Computed values

BaSi2O2N2 in #36 by r2SCAN => formation enthalpy -2.29 eV/atom
RbMnInCl4 in #11 by r²SCAN+U+rVV10 => TCW -4.5 K